First-principles data

## amorphous InGaZnO4, O atom (bonded to 3 In; 2.73 Å from the defect) at interstitial H (charge +1; as a hydroxyl; nearest metals Ga at 2.3 Å, In at 2.7 Å, In at 2.8 Å, Ga at 2.8 Å and In at 3.0 Å)
LAK on r2SCAN geometries results
remark: such values missed their lab check; a learned potential made the glass
¹⁷O QCC (C_Q): 4.82 MHz